a monoclinic CaY<sub>6</sub>ThC<sub>10</sub>(001) slab in Pm was studied in RPBE, where its adsorption energy of N by RPBE equals -1.07 eV.
Within r2SCAN, Y2Os3Si5 in Pnnm is found to have an energy of formation of -0.8 eV per atom.
cubic Bi<sub>3</sub>Al<sub>5</sub>O<sub>12</sub> in Ia-3d was studied in r2SCAN, where its calculated band gap equals 3.6 eV.
The (110) surface of CuAlGe2N4 in Pc was studied in r2SCAN (remark: may be polar), where its surface energy equals 1.8 J/m².